DFT results

Compound  Case  Functional  Remark  Result
unsupported 5-cation-layer (111) slab cleaved from ferroelectric o-Hf$_{0.5}$Zr$_{0.5}$O$_2$ (Pca21)  polar axis c, Hf and Zr in alternate planes, with 1 × (NH2⁻ added on the positive face and H⁺ added on the negative face) per 45 Å² cell  r2SCAN+rVV10  not checked against measurements  relative polar displacement (film center/bulk, along P$_{bulk}$) 104 %; in-plane cation–anion polar displacement magnitude δ$_∥$ at the film center 0.241 angstrom; polar displacement Δz (cation minus anion) in the central layers of the slab, toward the positive surface 0.177 angstrom
a free-standing (111) film of 2 cation layers cut from polar orthorhombic (Pca21) ZrO2  polar axis c, with 4 H2O taken up on each face per 46 Å² cell  r2SCAN+rVV10  not checked against measurements  relative polar displacement (film center/bulk, along P$_{bulk}$) 69 %; in-plane cation–anion polar displacement magnitude δ$_∥$ at the film center 0.211 angstrom; polar displacement Δz (cation minus anion) in the central layers of the slab, toward the positive surface 0.049 angstrom
unsupported (11-20) nanosheet of 3 cation layers taken from the wurtzite polymorph of GaN (P6_3mc)  bare  r2SCAN+rVV10  not checked against measurements  relative polar displacement (film center/bulk, along P$_{bulk}$) 110 %; in-plane cation–anion polar displacement magnitude δ$_∥$ at the film center 0.704 angstrom; unsigned cation–anion polar displacement along the film normal at mid-thickness 0.000 angstrom
a free-standing (100) film of 6 cation layers cut from polar orthorhombic (Pca21) HfO2  polar axis c, with 2 HCl taken up on each face per 25 Å² cell  r2SCAN+rVV10  not checked against measurements  relative polar displacement (film center/bulk, along P$_{bulk}$) 95 %; in-plane cation–anion polar displacement magnitude δ$_∥$ at the film center 0.274 angstrom; unsigned cation–anion polar displacement along the film normal at mid-thickness 0.000 angstrom
a free-standing (0001) film of 6 cation layers cut from wurtzite (P63mc) AlN  2×2 cell, with 4 × (OH⁻ added on the positive face and H⁺ added on the negative face) per 33 Å² cell  r2SCAN+rVV10  not checked against measurements  relative polar displacement (film center/bulk, along P$_{bulk}$) 112 %; in-plane cation–anion polar displacement magnitude δ$_∥$ at the film center 0.000 angstrom; polar displacement Δz (cation minus anion) in the central layers of the slab, toward the positive surface 0.661 angstrom
unsupported (11-20) nanosheet of 10 cation layers taken from the wurtzite polymorph of ZnO (P6_3mc)  with 1 HF taken up on each face per 29 Å² cell  r2SCAN+rVV10  not checked against measurements  relative polar displacement (film center/bulk, along P$_{bulk}$) 100 %; in-plane cation–anion polar displacement magnitude δ$_∥$ at the film center 0.624 angstrom; unsigned cation–anion polar displacement along the film normal at mid-thickness 0.000 angstrom